DFT results

trigonal ScZr₃MoTc₇ (#156) by a learned potential, harmonic, on a structure that the potential relaxed and DFT didn't => frequency of the softest zone-centre optic mode with a machine-learning interatomic potential (negative when imaginary) 84 cm^-1, MLIP highest zone-center phonon frequency without the non-analytical correction 305 cm^-1, minimum phonon frequency over cell-doubling q-points with a machine-learned interatomic potential (negative values denote imaginary frequencies) 44 cm^-1, MLIP minimum phonon frequency ω_min (negative if imaginary, otherwise 0) 0 cm^-1, phonon ω_max (MLIP) 305 cm^-1, ⟨ω_ph⟩ (ML potential) 167 cm^-1
tetragonal tungstia (WO₃) (#114) by a learned potential, harmonic, on a structure that the potential relaxed and DFT didn't => frequency of the softest zone-centre optic mode with a machine-learning interatomic potential (negative when imaginary) 54 cm^-1, MLIP highest zone-center phonon frequency without the non-analytical correction 1083 cm^-1, minimum phonon frequency over cell-doubling q-points with a machine-learned interatomic potential (negative values denote imaginary frequencies) 53 cm^-1, MLIP minimum phonon frequency ω_min (negative if imaginary, otherwise 0) 0 cm^-1, phonon ω_max (MLIP) 1083 cm^-1, ⟨ω_ph⟩ (ML potential) 413 cm^-1
rhombohedral V₂W₂O₁₁ (#166) by a learned potential, harmonic, on a structure that the potential relaxed and DFT didn't => frequency of the softest zone-centre optic mode with a machine-learning interatomic potential (negative when imaginary) -260 cm^-1, MLIP highest zone-center phonon frequency without the non-analytical correction 1070 cm^-1, minimum phonon frequency over cell-doubling q-points with a machine-learned interatomic potential (negative values denote imaginary frequencies) -263 cm^-1, MLIP minimum phonon frequency ω_min (negative if imaginary, otherwise 0) -263 cm^-1, phonon ω_max (MLIP) 1077 cm^-1
cubic BSF₇ (#196) by a learned potential, harmonic, on a structure that the potential relaxed and DFT didn't => frequency of the softest zone-centre optic mode with a machine-learning interatomic potential (negative when imaginary) -18 cm^-1, MLIP highest zone-center phonon frequency without the non-analytical correction 1308 cm^-1, minimum phonon frequency over cell-doubling q-points with a machine-learned interatomic potential (negative values denote imaginary frequencies) -18 cm^-1, MLIP minimum phonon frequency ω_min (negative if imaginary, otherwise 0) -18 cm^-1, phonon ω_max (MLIP) 1308 cm^-1
tetragonal CdBeAuInTe₄ (#82) by a learned potential, harmonic, on a structure that the potential relaxed and DFT didn't => frequency of the softest zone-centre optic mode with a machine-learning interatomic potential (negative when imaginary) 31 cm^-1, MLIP highest zone-center phonon frequency without the non-analytical correction 442 cm^-1, minimum phonon frequency over cell-doubling q-points with a machine-learned interatomic potential (negative values denote imaginary frequencies) 26 cm^-1, MLIP minimum phonon frequency ω_min (negative if imaginary, otherwise 0) 0 cm^-1, phonon ω_max (MLIP) 455 cm^-1, ⟨ω_ph⟩ (ML potential) 148 cm^-1
orthorhombic metallic silver (Ag) (#63) by a learned potential, harmonic, on a structure that the potential relaxed and DFT didn't => frequency of the softest zone-centre optic mode with a machine-learning interatomic potential (negative when imaginary) 20 cm^-1, MLIP highest zone-center phonon frequency without the non-analytical correction 196 cm^-1, minimum phonon frequency over cell-doubling q-points with a machine-learned interatomic potential (negative values denote imaginary frequencies) 14 cm^-1, MLIP minimum phonon frequency ω_min (negative if imaginary, otherwise 0) 0 cm^-1, phonon ω_max (MLIP) 196 cm^-1, ⟨ω_ph⟩ (ML potential) 113 cm^-1
tetragonal YPtGa₅Ge (#99), element: Y by a learned potential, harmonic, on a structure that the potential relaxed and DFT didn't => frequency of the softest zone-centre optic mode with a machine-learning interatomic potential (negative when imaginary) 11 cm^-1, MLIP highest zone-center phonon frequency without the non-analytical correction 274 cm^-1, minimum phonon frequency over cell-doubling q-points with a machine-learned interatomic potential (negative values denote imaginary frequencies) -25 cm^-1, MLIP minimum phonon frequency ω_min (negative if imaginary, otherwise 0) -25 cm^-1, phonon ω_max (MLIP) 274 cm^-1
cubic hafnium vanadate (HfV₂O₇) (#205), element: V by a learned potential, harmonic, on a structure that the potential relaxed and DFT didn't => frequency of the softest zone-centre optic mode with a machine-learning interatomic potential (negative when imaginary) 42 cm^-1, MLIP highest zone-center phonon frequency without the non-analytical correction 1065 cm^-1, minimum phonon frequency over cell-doubling q-points with a machine-learned interatomic potential (negative values denote imaginary frequencies) -23 cm^-1, MLIP minimum phonon frequency ω_min (negative if imaginary, otherwise 0) -23 cm^-1, phonon ω_max (MLIP) 1066 cm^-1
HBO2 (P1) by a learned potential, harmonic, on a structure that the potential relaxed and DFT didn't => frequency of the softest zone-centre optic mode with a machine-learning interatomic potential (negative when imaginary) 171 cm^-1, MLIP highest zone-center phonon frequency without the non-analytical correction 3486 cm^-1, minimum phonon frequency over cell-doubling q-points with a machine-learned interatomic potential (negative values denote imaginary frequencies) 93 cm^-1, MLIP minimum phonon frequency ω_min (negative if imaginary, otherwise 0) 0 cm^-1, phonon ω_max (MLIP) 3549 cm^-1, ⟨ω_ph⟩ (ML potential) 952 cm^-1
monoclinic RbKFe₂Si₂O₈ (#4) by a learned potential, harmonic, on a structure that the potential relaxed and DFT didn't => frequency of the softest zone-centre optic mode with a machine-learning interatomic potential (negative when imaginary) 47 cm^-1, MLIP highest zone-center phonon frequency without the non-analytical correction 1018 cm^-1, minimum phonon frequency over cell-doubling q-points with a machine-learned interatomic potential (negative values denote imaginary frequencies) 41 cm^-1, MLIP minimum phonon frequency ω_min (negative if imaginary, otherwise 0) 0 cm^-1, phonon ω_max (MLIP) 1030 cm^-1, ⟨ω_ph⟩ (ML potential) 409 cm^-1
rhombohedral TiSnF₆ (#148) by a learned potential, harmonic, on a structure that the potential relaxed and DFT didn't => frequency of the softest zone-centre optic mode with a machine-learning interatomic potential (negative when imaginary) 27 cm^-1, MLIP highest zone-center phonon frequency without the non-analytical correction 622 cm^-1, minimum phonon frequency over cell-doubling q-points with a machine-learned interatomic potential (negative values denote imaginary frequencies) -92 cm^-1, MLIP minimum phonon frequency ω_min (negative if imaginary, otherwise 0) -92 cm^-1, phonon ω_max (MLIP) 708 cm^-1
cubic trifluoramine (NF₃) (#198) by a learned potential, harmonic, on a structure that the potential relaxed and DFT didn't => frequency of the softest zone-centre optic mode with a machine-learning interatomic potential (negative when imaginary) 21 cm^-1, MLIP highest zone-center phonon frequency without the non-analytical correction 1050 cm^-1, minimum phonon frequency over cell-doubling q-points with a machine-learned interatomic potential (negative values denote imaginary frequencies) 11 cm^-1, MLIP minimum phonon frequency ω_min (negative if imaginary, otherwise 0) 0 cm^-1, phonon ω_max (MLIP) 1054 cm^-1, ⟨ω_ph⟩ (ML potential) 401 cm^-1
tetragonal TiRh₂Pt₅BeSi (#107) by a learned potential, harmonic, on a structure that the potential relaxed and DFT didn't => frequency of the softest zone-centre optic mode with a machine-learning interatomic potential (negative when imaginary) 72 cm^-1, MLIP highest zone-center phonon frequency without the non-analytical correction 479 cm^-1, minimum phonon frequency over cell-doubling q-points with a machine-learned interatomic potential (negative values denote imaginary frequencies) 25 cm^-1, MLIP minimum phonon frequency ω_min (negative if imaginary, otherwise 0) 0 cm^-1, phonon ω_max (MLIP) 479 cm^-1, ⟨ω_ph⟩ (ML potential) 205 cm^-1
cubic LiAuGe₂Cl₆ (#205) by a learned potential, harmonic, on a structure that the potential relaxed and DFT didn't => frequency of the softest zone-centre optic mode with a machine-learning interatomic potential (negative when imaginary) 24 cm^-1, MLIP highest zone-center phonon frequency without the non-analytical correction 404 cm^-1, minimum phonon frequency over cell-doubling q-points with a machine-learned interatomic potential (negative values denote imaginary frequencies) 24 cm^-1, MLIP minimum phonon frequency ω_min (negative if imaginary, otherwise 0) 0 cm^-1, phonon ω_max (MLIP) 407 cm^-1, ⟨ω_ph⟩ (ML potential) 178 cm^-1
rhombohedral Ti₃Nb₃Ga₂ (#155) by a learned potential, harmonic, on a structure that the potential relaxed and DFT didn't => frequency of the softest zone-centre optic mode with a machine-learning interatomic potential (negative when imaginary) 97 cm^-1, MLIP highest zone-center phonon frequency without the non-analytical correction 311 cm^-1, minimum phonon frequency over cell-doubling q-points with a machine-learned interatomic potential (negative values denote imaginary frequencies) 65 cm^-1, MLIP minimum phonon frequency ω_min (negative if imaginary, otherwise 0) 0 cm^-1, phonon ω_max (MLIP) 311 cm^-1, ⟨ω_ph⟩ (ML potential) 162 cm^-1
tetragonal Be₁₉CrO₂₀ (#131) by a learned potential, harmonic, on a structure that the potential relaxed and DFT didn't => frequency of the softest zone-centre optic mode with a machine-learning interatomic potential (negative when imaginary) 33 cm^-1, MLIP highest zone-center phonon frequency without the non-analytical correction 1161 cm^-1, minimum phonon frequency over cell-doubling q-points with a machine-learned interatomic potential (negative values denote imaginary frequencies) -174 cm^-1, MLIP minimum phonon frequency ω_min (negative if imaginary, otherwise 0) -174 cm^-1, phonon ω_max (MLIP) 1161 cm^-1
trigonal Pr₃HfAs₂F₇ (#165) by a learned potential, harmonic, on a structure that the potential relaxed and DFT didn't => frequency of the softest zone-centre optic mode with a machine-learning interatomic potential (negative when imaginary) -19 cm^-1, MLIP highest zone-center phonon frequency without the non-analytical correction 454 cm^-1, minimum phonon frequency over cell-doubling q-points with a machine-learned interatomic potential (negative values denote imaginary frequencies) -16 cm^-1, MLIP minimum phonon frequency ω_min (negative if imaginary, otherwise 0) -19 cm^-1, phonon ω_max (MLIP) 464 cm^-1
tetragonal TiPt₇BeSi (#107) by a learned potential, harmonic, on a structure that the potential relaxed and DFT didn't => frequency of the softest zone-centre optic mode with a machine-learning interatomic potential (negative when imaginary) 62 cm^-1, MLIP highest zone-center phonon frequency without the non-analytical correction 478 cm^-1, minimum phonon frequency over cell-doubling q-points with a machine-learned interatomic potential (negative values denote imaginary frequencies) 27 cm^-1, MLIP minimum phonon frequency ω_min (negative if imaginary, otherwise 0) 0 cm^-1, phonon ω_max (MLIP) 478 cm^-1, ⟨ω_ph⟩ (ML potential) 195 cm^-1